DFT results

The band of the symmetric stretch of H bonded to two Si (one mode per cell) at the reacting site after the step Si2H5* → SiH* + SiH4(g) (at two bonded surface atoms (Si-Si2H5 and Si-H)) on otherwise hydrogen-terminated Si(110) surface (1.3 nm² supercell) was studied in rev-vdW-DF2 (remark: the product may have lower forms), where its harmonic vibrational frequency equals 890 cm^-1.
the gas-phase protolysis AlH(CH3)2 + HI → AlH(CH3)I + CH4 was studied in CCSD(T)//ωB97X-D3(BJ), where its heat of reaction ΔH at 298 K equals -158.5 kJ/mol.
Within PBEsol ΔSCF on r2SCAN+rVV10 geometries, an I atom (in H2HfI2N; bonded to Hf; one of 2 alike) of the adsorbed product of the step O-HfI3* + NH3 → O-HfI2(NH2)* + HI (earlier: HfI4 binds at O-H and loses I as HI) on hydroxylated α-cristobalite SiO2(101) (single silanols, 4.9 OH/nm²) (surface coverage 0.61 nm⁻²) (remark: not checked against measurements; the product may have lower forms) is found to have an E_B(I 3d5/2) − E_B(I 3d5/2, I bonded to Hf in HfI4 gas) of -0.97 eV.
Within HSE06 on r2SCAN geometries, a Zn atom (bonded to 4 O and 1 H; to 4 O without the defect; 1.83 Å from the defect) at interstitial H (charge -1; as H on metal; nearest metals Ga at 1.6 Å, Zn at 1.8 Å, Ga at 2.9 Å, In at 3.0 Å and Ga at 3.2 Å) in InGaZnO4 in the amorphous state (remark: such values missed their lab check; a learned potential made the glass; usually not the lowest form at this charge; the sign means little, as η is near 1) is found to have a C_Q(⁶⁷Zn) of -20.1 MHz.